Calculated properties

Formula	Space group	Functional	Remark	Highest-frequency Γ mode without LO–TO splitting [cm-1]
HfNbTi2O8	Cmmm	SevenNet-l3i5 (machine-learned potential)	without LO-TO splitting	677
Ag9Cu	P4/m	EAM (force field)	without LO-TO splitting	171
NaLiO2	P63/mmc	DFT-PBEsol	without LO-TO splitting	876
VPd5	Cmmm	PET-OMat-S (machine-learned potential)	without LO-TO splitting	214
Y2Zn6Ge3	P-62m	PET-MAD-S 1.6 (machine-learned potential)	without LO-TO splitting	257
Co2Hf3Ge4	C2/m	DFT-PBEsol	without LO-TO splitting	318
GaAl3PSb3	R3m	PET-OMat-S (machine-learned potential)	without LO-TO splitting	412
Ag2GeS2Se	Cmc2_1	PET-OMat-S (machine-learned potential)	without LO-TO splitting	377